Computed values

With EV93, we obtain for UGeO4 (I41/amd) (remark: doubtful) a calculated band gap of 0.00 eV. Calculations on Cs2NiTeO6 (P-3m1) (at 4 GPa) with GW (G0W0@r2SCAN) yield a calculated band gap of 3.87 eV. With rev-vdW-DF2, we obtain for TiReSe4 (P-3m1) (on the lattice of TiReS4) a calculated band gap of 0.00 eV. With DFT-r2SCAN, we obtain for ZrPd3Ge4 (Pm) a calculated band gap of 0.00 eV. Calculations on Co3AgPd2Sb6 (R-3) with DFT-HSE06 yield a calculated band gap of 0.00 eV. With TM, we obtain for ordered In0.6Ga0.4P0.2Sb0.8 (Imm2) a calculated band gap of 0.00 eV. Calculations on Sr2IrPtGa4 (Amm2) (+1.5% biaxial strain in the (001) plane, other dimensions held) with DFT-PBEsol yield a calculated band gap of 0.00 eV. With PBEsol+SOC, we obtain for FeNi3S4 (P-43m) a calculated band gap of 0.00 eV. Calculations on InSnO3 (P-31m) with DFT-HSE06 yield a calculated band gap of 2.20 eV. Calculations on Hg6S4SeTe (P3m1) (-2% uniaxial strain along [11-20]) with DFT-r2SCAN yield a calculated band gap of 0.00 eV. With SOGGA, we obtain for La2Pd6In (P-3m1) a calculated band gap of 0.00 eV. With HSE06+D3(BJ), we obtain for Tl2Ga2S3Se (R3m) a calculated band gap of 0.87 eV. With evGW0@r2SCAN, we obtain for PbMgSe2 (Amm2) (on the lattice of PbCdSe2) a calculated band gap of 1.31 eV. With HSE12, we obtain for MnIrZn4 (Immm) (remark: not the ground state) a calculated band gap of 0.00 eV. With DFT-PBEsol, we obtain for TaNbAu6Zn4 (P4/mmm) (at 15 GPa) a calculated band gap of 0.00 eV. With r2SCAN+rVV10, we obtain for C6H8Cl2N2Ni (P2/c) (at 1.5 GPa) a calculated band gap of 1.08 eV. With DFT-PBEsol, we obtain for CrRh (Pm-3m) a calculated band gap of 0.00 eV. Calculations on NiAgCuAl (Pmmm) (+3% biaxial strain in the (001) plane) with HSE12s yield a calculated band gap of 0.00 eV. When unstrained As2Te3 (C2/m) is measured, the band gap is 1.0 eV (298 K). With HSE06+D3, we obtain for rhombohedral arsenic telluride (+2.4% uniaxial strain along [0001], other dimensions held) a calculated band gap of 0.50 eV. With AM05, we obtain for Zr2IrAu (Pmc2_1) (on the lattice of Zr2NiAu) a calculated band gap of 0.00 eV. Calculations on PdNi8CuSn2 (P3m1) with DFT-HSE06 yield a calculated band gap of 0.00 eV. Calculations on zinc zirconate (I4/mcm) with DFT-r2SCAN yield a calculated band gap of 1.09 eV. With DFT-r2SCAN, we obtain for SrAuAl2Ge (I4mm) (at 0.5 GPa) a calculated band gap of 0.00 eV. Calculations on cesium lead bromide (Cmcm) (-2% uniaxial strain along [100]) with DFT-HSE06 yield a calculated band gap of 3.73 eV.